Simulation summary

At the a test of r2SCAN's magnetic order (no splitting calculated) level, orthorhombic SrCuVS3 (Cmcm, orthorhombic) shows a mean altermagnetic spin-splitting energy calculated with the HSE06 hybrid functional of 0.000 eV.

According to r²SCAN, orthorhombic NaBa2GdS4 (Fmm2, orthorhombic) has a net spin moment of 0.00 μ_B/atom.